Computed values

| Crystal | Symmetry | Functional | Remark | Result |
|---|---|---|---|---|
| ZnGe2O5 | C2/c | DFT (PBEsol) | - | arithmetic mean of the Voigt and Reuss shear moduli 62.72 GPa; VRH Young's modulus 166.8 GPa; Voigt-Reuss-Hill Poisson ratio ν_VRH 0.330; polycrystalline longitudinal elastic wave velocity vl 6.830 km/s; polycrystalline shear wave velocity 3.439 km/s |
| LaAu₂Ga₂ | I4/mmm | PET-OMat-S (machine-learned potential) | - | arithmetic mean of the Voigt and Reuss shear moduli 25.60 GPa; VRH Young's modulus 69.65 GPa; C11 125.8 GPa; C12 45.03 GPa; C13 72.08 GPa; C33 122.7 GPa |
| CuZnIn | F-43m | PET-OMAD-S (machine-learned potential) | - | arithmetic mean of the Voigt and Reuss shear moduli 18.83 GPa; VRH Young's modulus 52.36 GPa; C11 104.6 GPa; C12 66.69 GPa; C44 18.75 GPa; Voigt-Reuss-Hill Poisson ratio ν_VRH 0.390 |
| BiAuTe₂ | R-3m | DFT (PBEsol) | - | arithmetic mean of the Voigt and Reuss shear moduli 5.19 GPa; VRH Young's modulus 14.82 GPa; C11 32.96 GPa; C12 22.25 GPa; C13 40.81 GPa |
| Mg₂CdZn₂O₅ | I-4m2 | MACE-MPA-0 (machine-learned potential) | - | arithmetic mean of the Voigt and Reuss shear moduli 35.45 GPa; VRH Young's modulus 95.90 GPa; C11 176.4 GPa; C12 56.73 GPa; C13 96.28 GPa; C33 126.2 GPa |
| LaCuGa₆ | P4/mmm | PET-OMAD-S (machine-learned potential) | - | arithmetic mean of the Voigt and Reuss shear moduli 25.24 GPa; VRH Young's modulus 67.59 GPa; C11 88.37 GPa; C12 61.73 GPa; C13 52.81 GPa; C33 122.3 GPa |
| LiScTe₂ | P-3m1 | MACE-MPA-0 (machine-learned potential) | - | arithmetic mean of the Voigt and Reuss shear moduli 23.49 GPa; VRH Young's modulus 58.05 GPa; C11 72.21 GPa; C12 21.58 GPa; C13 16.95 GPa; C33 74.20 GPa |
| Ga₄C₃ | R-3m | MACE-MPA-0 (machine-learned potential) | - | arithmetic mean of the Voigt and Reuss shear moduli 61.92 GPa; VRH Young's modulus 162.6 GPa; C11 255.5 GPa; C12 127.2 GPa; C13 89.89 GPa; C33 197.9 GPa |
| Sc₂GeTe | P6₃/mmc | MACE-MPA-0 (machine-learned potential) | - | arithmetic mean of the Voigt and Reuss shear moduli 44.68 GPa; VRH Young's modulus 109.3 GPa; C11 109.4 GPa; C12 32.52 GPa; C13 45.85 GPa; C33 132.2 GPa |
| ZnSiN₂ | R3m | SevenNet-l3i5+D3(BJ) (machine-learned potential) | - | arithmetic mean of the Voigt and Reuss shear moduli 85.57 GPa; VRH Young's modulus 224.2 GPa; C11 337.8 GPa; C12 133.9 GPa; C13 110.2 GPa; C33 386.2 GPa |
| K₂CoF₂Br₂ | C2/m | CHGNet 0.3.0 (machine-learned potential) | - | arithmetic mean of the Voigt and Reuss shear moduli 7.42 GPa; VRH Young's modulus 20.08 GPa; Voigt-Reuss-Hill Poisson ratio ν_VRH 0.353; polycrystalline longitudinal elastic wave velocity vl 3.108 km/s; polycrystalline shear wave velocity 1.481 km/s; Debye temperature derived from elastic moduli 173.2 K |
| SrB₂S₄ | Cccm | DFT (PBEsol) | - | arithmetic mean of the Voigt and Reuss shear moduli 26.97 GPa; VRH Young's modulus 68.05 GPa; Voigt-Reuss-Hill Poisson ratio ν_VRH 0.262; polycrystalline longitudinal elastic wave velocity vl 5.299 km/s; polycrystalline shear wave velocity 3.011 km/s |
| RhAl6Ge2 | P-62m | PET-OMAD-S (machine-learned potential) | - | arithmetic mean of the Voigt and Reuss shear moduli 40.68 GPa; VRH Young's modulus 105.8 GPa; C11 152.7 GPa; C12 73.11 GPa; C13 50.43 GPa; C33 144.5 GPa |
| GeVAsO₆ | P312 | PET-OMat-S (machine-learned potential) | doubtful: the cell is unstable against strain in DFT | arithmetic mean of the Voigt and Reuss shear moduli 42.98 GPa; VRH Young's modulus 113.3 GPa; C11 238.8 GPa; C12 135.4 GPa; C13 53.68 GPa; C33 102.6 GPa |
| TlK₄CuO₂S | P4/mmm | MACE-MPA-0 (machine-learned potential) | - | arithmetic mean of the Voigt and Reuss shear moduli 8.07 GPa; VRH Young's modulus 21.75 GPa; C11 38.65 GPa; C12 6.63 GPa; C13 19.22 GPa; C33 60.74 GPa |
| CaLa2SnN | P4/mmm | PET-MAD-S 1.6 (machine-learned potential) | - | arithmetic mean of the Voigt and Reuss shear moduli 45.35 GPa; VRH Young's modulus 112.7 GPa; C11 138.8 GPa; C12 45.11 GPa; C13 45.29 GPa; C33 112.4 GPa |